We ran r2SCAN+rVV10 on TlVO3·H2O (P21) and found that its self-trapping energy EST for electrons is 0.42 eV, its separation between the self-trapped electron level and the bottom of the conduction band is 1.01 eV and its activation energy for electron hopping is 0.06 eV.